Calculated properties

compound & symmetry & case & functional & remark & result \\
\hline
ferroelectric orthorhombic HfO₂ & - & Oᵢ–Oᵢ pair, charge 0, at a 3-fold site of O, C1 symmetry, local vibrational mode: the 2nd highest of 2, mainly a stretch of O-O & DFT (r2SCAN) & its lab check passed, but had no case like this & harmonic vibrational frequency 927 cm⁻¹; harmonic frequency with ¹⁸O replacing ¹⁶O at both O sites of the defect 906 cm⁻¹; harmonic vibrational frequency with one ¹⁶O atom 1.46 Å from the defect's O replaced by ¹⁸O 899 cm⁻¹ \\
Ni(CH₂CHCH₂)₂ adsorbate on the NiSi(111) slab with mixed Ni–Si termination and a pre-existing adlayer of 5.2 CH₃ units per nm² & - & simulation cell of 1.16 nm² in the surface plane & rev-vdW-DF2 & this method missed its lab check on clean surfaces & Ead (negative = bound) -0.48 eV \\
AlIr & Pm3̄m & Li diffusion by exchange with a vacancy, substituting for Al, as a complex with a vacant Al site & PBEsol on r2SCAN geometries & not checked against measurements; may not be converged with the cell's size & vacancy–solute binding energy, positive for attraction -0.30 eV \\
the reactant complex of the gas-phase protolysis AlFI2 + HI → AlI3 + HF & - & singlet & PBE0-D3(BJ)//ωB97X-D3(BJ) & not checked against measurements & enthalpy minus the summed enthalpies of the isolated reactants, all at 298 K -36.3 kJ/mol \\
Tm:ZrO₂ in the antipolar Pbca phase, 6.25 cation% Tm, with compensating V_O on 1.56% of O sites & - & relaxed lattice parameters and positions (zero stress), one Zr₃₀Tm₂O₆₃ SQS, no configurational averaging & HSE06 on r2SCAN+rVV10 geometries & not checked against measurements & ΔE relative to the polar Pca2_1 phase -3.2 meV per formula unit \\
NbAl3 & I4/mmm & dissolved Ta, rich limits set by the pure elements or spontaneous vacancies, ignoring other compounds & optB86b-vdW on r2SCAN geometries & the same calculation in r2SCAN missed its lab check; this route is in doubt & activation energy for Al-vacancy-mediated diffusion at equilibrium under Nb-rich conditions, referenced to the most stable site 2.82 eV; equilibrium activation energy for diffusion by the Al vacancy mechanism, relative to its most stable site (Al-rich limit) 5.62 eV \\
a shorted capacitor of polar (Pca21) Hf0.5Zr0.5O2 (001) between Mo(110) electrodes & - & 8 cation planes thick, ordered alloy, bcc Mo strained to fit the film, abrupt single-domain model, polarization counted from cubic fluorite, with Zn in place of all the outermost cations and 1 O removed for each outermost cation at its top interface, at the bottom electrode & PBEsol on r2SCAN+rVV10 geometries & the same calculation in r2SCAN+rVV10 missed its lab check; includes any change in the interface's bonding & ΔφBn on switching P from pointing toward the electrode to pointing away from it 0.25 eV \\
clean InP(110) surface & - & In atom (in C2H6In; bonded to 2 C, and to 2 P of the surface) of the adsorbed product of the step InMe3 → InMe2* + Me*, surface coverage 0.68 nm⁻² & r2SCAN ΔSCF on r2SCAN+rVV10 geometries & its lab check passed, but had no case like this; the product may have lower forms & In 3d5/2 binding energy shift relative to the substrate peak 0.14 eV; initial-state contribution to the In 3d5/2 core-level shift relative to the substrate peak -0.31 eV; In 3d5/2 XPS shift due to final-state effects, measured from the substrate's own peak 0.45 eV \\